Computed values

At the rev-vdW-DF2 level, atomic H on the Si-terminated PtSi(011) surface (axes b < a < c, the most weakly bound atom of an adsorbed layer of 10.1 H atoms/nm² (8 per cell), with the others left on the surface, most stable site) (remark: metastable, as a structure with two adatoms bonded lies lower) shows a vertical offset of H above the highest atoms of the clean substrate of 0.72 angstrom, a minimum H–Pt interatomic distance of 1.63 angstrom, a d(H–H) to the nearest other atom of the adlayer of 2.84 angstrom and an AIM atomic charge q_H of -0.08 e. According to rev-vdW-DF2, the transition state for diffusion of H into the Si/Ti-terminated C54-TiSi2(131) surface (axes a < b < c, the most weakly bound atom of an adsorbed layer of 9.5 H atoms/nm² (7 per cell), with the others left on the surface, between its most stable site up to 2.15 Å deep and that 2.15 to 4.3 Å deep) has a vertical offset of H above the highest atoms of the clean substrate of -3.65 angstrom, a minimum H–Si interatomic distance of 1.69 angstrom, a minimum H–Ti interatomic distance of 1.74 angstrom, a d(H–H) to the nearest other atom of the adlayer of 5.08 angstrom and an AIM atomic charge q_H of -0.69 e.